Computed values

At the hybrid DFT (HSE06) level, the Ca(Ga)–As(N) pair in GaN (ground-state structure at each charge state q) (remark: its two charges lie on unlike sites or axes; not checked against measurements) shows a transition level above valence band (+1/0) of 0.76 eV, a pressure coefficient of the transition level's height above the valence band (+1/0) of 3 meV/GPa and a pressure coefficient of the transition level's depth below the conduction band (+1/0) of 35 meV/GPa. According to DD-RSH-CAM, the point defect O(i) in cubic ordered Ga0.25Al0.75P (P-43m) (ordered alloy) (remark: a lower state may be missing; this method missed its lab check) has a transition level above valence band (0/-2) of 1.78 eV and a transition level below conduction band (0/-2) of 0.68 eV. At the DD-RSH-CAM level, the point defect Bi(Se) in monoclinic As2Se3 (P2_1/c) (4e position, CN = 2 (As), average neighbour distance 2.45 Å) (remark: spin-orbit coupling matters here, and is left out; a charge may not be stable; this method missed its lab check) shows a transition level above valence band (+3/+1) of 0.14 eV and a transition level below conduction band (+3/+1) of 2.02 eV. According to G0W0 from r²SCAN + r²SCAN relaxation energies, the point defect Cu(Nb) in B-Nb2O5 (C2/c) (remark: less sure for a partly filled d or f shell; the host's gap is unsure; a doubtful quasiparticle; not converged with the cell's size; not checked against measurements) has a transition level above valence band (-3/-4) of 4.14 eV. At the DD-r²SCAN level, N on O's site in MgO (Fm-3m) (net spin 0 μB at charge +3 and 1 μB at charge +2) (remark: it has rearranged away from the named sites; one charge is never the lowest (negative U)) shows a transition level above valence band (+3/+2) of 1.28 eV and a transition level below conduction band (+3/+2) of 7.34 eV. At the hybrid DFT (HSE06) level, interstitial N in monoclinic ZrO2 (P21/c) (net spin 1 μB at charge +2 and 0 μB at charge +1) shows a transition level above valence band (+2/+1) of 2.14 eV and a transition level below conduction band (+2/+1) of 3.15 eV. At the DD-r²SCAN level, the point defect Si(Hf) in zircon-type HfSiO4 (spin state with total moment 0 μB for defect charge 0 and 1 μB for defect charge -1) shows a transition level above valence band (0/-1) of 5.83 eV and a transition level below conduction band (0/-1) of 2.75 eV. According to hybrid DFT (HSE06), the O(N)–Al(Si) pair in β-Si3N4 (P6_3/m) (N site, CN = 3 (Si), d_avg = 1.73 Å, M = 0 μB (q = 0), 1 μB (q = -1)) (remark: one charge is never the lowest (negative U)) has a transition level above valence band (0/-1) of 5.30 eV and a transition level below conduction band (0/-1) of 0.46 eV. At the DFT (r2SCAN) level, the H(i)–Ag(Zn) pair in ZnO (ground-state structure at each charge state q) (remark: one charge would lose its carrier to a band; not checked against measurements) shows a transition level above valence band (+1/0) of -0.03 eV, a pressure coefficient of the transition level's height above the valence band (+1/0) of -6 meV/GPa and a pressure coefficient of the transition level's depth below the conduction band (+1/0) of 16 meV/GPa. At the HISS level, the point defect N(O) in rutile GeO2 (P4_2/mnm) (spin state with total moment 0 μB for defect charge +3 and 1 μB for defect charge +2) (remark: it has rearranged away from the named sites; one charge is never the lowest (negative U); the same atoms are lower as another defect; this method missed its lab check) shows a transition level above valence band (+3/+2) of 1.30 eV and a transition level below conduction band (+3/+2) of 3.74 eV. At the DD-RSH-CAM level, Fe on Y's site in cubic Y2O3 (Ia-3) (on the 8a site with 6 O neighbours at a mean 2.28 Å) (remark: less sure for a partly filled d or f shell; a charge may not be stable; the carriers may be the host's own; the host's gap may be too wide; this method missed its lab check) shows a transition level above valence band (-1/-2) of 6.93 eV and a transition level below conduction band (-1/-2) of 0.15 eV. At the r²SCAN with HSE06 band edges level, the point defect Pd(Zr) in zircon (ZrSiO4) (remark: less sure for a partly filled d or f shell; the host's gap may be too narrow) shows a transition level above valence band (0/-1) of 2.03 eV, a transition level below conduction band (0/-1) of 4.42 eV, a transition level above valence band (-1/-2) of 3.13 eV and a transition level below conduction band (-1/-2) of 3.31 eV. According to HISS, interstitial N in HfZrO4 (Pc) (net spin 0 μB at charge +5 and 1 μB at charge +4, in a metastable form at charge +5) (remark: one charge is never the lowest (negative U); an unsure charge correction; a lower structure may be missing; the host itself traps this carrier about as well; this method missed its lab check) has a transition level above valence band (+5/+4) of 0.59 eV and a transition level below conduction band (+5/+4) of 5.91 eV. According to HISS, the point defect As(O) in bixbyite In2O3 (spin state with total moment 1 μB for defect charge +4 and 0 μB for defect charge +3) (remark: it has rearranged away from the named sites; one charge is never the lowest (negative U); this method missed its lab check) has a transition level above valence band (+4/+3) of 1.90 eV and a transition level below conduction band (+4/+3) of 1.65 eV. According to DD-r²SCAN, the H(i)–V(C) pair in 4H-SiC (P6_3mc) (C_k site, net magnetic moment 0 μB when the charge is +1 and 1 μB when it is 0) has a transition level above valence band (+1/0) of 2.06 eV and a transition level below conduction band (+1/0) of 1.44 eV. According to DD-PBE0 on r²SCAN geometries, Fe_i in a-SiCN:H ([H] = 39 at.%) (ensemble mean over amorphous models, lowest-energy site in each) (remark: not checked against measurements; the glass is a bond-switching model) has a transition level above valence band (+2/0) of 2.23 eV and a transition level above valence band (0/-1) of 4.14 eV.